DFT results

formula & symmetry & case & method & remark & result \\
\hline
Ta$_{5}$NbAs$_{3}$P$_{3}$ & #156 & neutral vacancy on the As sublattice ($\mathrm{V_{As}}$) (site 2 of 3), 36-atom cell, from the pure elements & MACE-MPA-0 (machine-learned potential) & - & ΔE$_{f}$ 3.06 eV \\
ZrCu$_{6}$Ga$_{6}$ & #12 & neutral vacancy on the Ga sublattice ($\mathrm{V_{Ga}}$) (site 3 of 3), 26-atom cell & HSE06 & - & density of states within about 0.4 eV of the Fermi energy 0.243 states/eV per atom \\
T′-phase lanthanum copper oxide & - & Nb dopant on a La site ($\mathrm{Nb_{La}}$), 1 in 10 & r2SCAN+SOC & - & density of states within about 0.4 eV of the Fermi energy 0.093 states/eV per atom \\
Ta$_{3}$WTi$_{2}$C$_{6}$ & #2 & neutral vacancy on the Ta sublattice ($\mathrm{V_{Ta}}$) (site 2 of 2), 24-atom cell, from the pure elements & PET-OMat-S (machine-learned potential) & - & ΔE$_{f}$ 4.02 eV \\
SnTeO5 & C2/c & - & r2SCAN & - & lowest photon energy hν with α ≥ 10 μm⁻¹ 3.026 eV; reflectance R at λ = 589 nm 13.56 %; refractive index at 589 nm 2.159; 589 nm extinction coefficient 0.107; refractive index at 193 nm 1.992; 193 nm extinction coefficient 0.294 \\
Y$_{4}$RuCu$_{2}$Zn & #166 & (11$\bar{2}$0)-oriented surface, 9.7 Å film & PBEsol & - & vacuum work function 3.24 eV \\
Cu$_{3}$NbS$_{2}$Te$_{2}$ & #35 & P dopant on a S site ($\mathrm{P_{S}}$), 1 in 8 & r2SCAN & - & theoretical width of the largest electronic gap close to E$_{F}$ 1.100 eV; theoretical HOMO-LUMO energy gap ΔE$_{HL}$ 0.000 eV \\
K$_{2}$SrCd$_{2}$O$_{4}$ & #12 & neutral Sr on the Cd site ($\mathrm{Sr_{Cd}}$), 27-atom cell & optB88-vdW & - & theoretical width of the largest electronic gap close to E$_{F}$ 1.093 eV; theoretical HOMO-LUMO energy gap ΔE$_{HL}$ 1.093 eV \\
GaAlNP & Pmn21 & neutral Ga-on-P antisite, 32-atom cell, from the pure elements & MS-B86bl & doubtful: it includes the strain energy of another functional's geometry & ΔE$_{f}$ 2.43 eV \\
BaSrSH$_{2}$ & #12 & - & r2SCAN-L & - & mixing energy relative to Ba$_{2}$SH$_{2}$ and Sr$_{2}$SH$_{2}$ in the P$\bar{3}$m1 structure 11.49 meV atom⁻¹ \\
IrIn$_{2}$ & #225 & neutral Ir self-interstitial ($\mathrm{Ir_{i}}$), 24-atom cell & PBEsol & - & density of states within about 0.4 eV of the Fermi energy 0.434 states/eV per atom \\
TaV$_{4}$Pd & #65 & - & r2SCAN & - & density of states within about 0.4 eV of the Fermi energy 0.935 states/eV per atom; mixing energy relative to V$_{5}$Pd and Ta$_{5}$Pd in the Cmmm structure 22.70 meV atom⁻¹ \\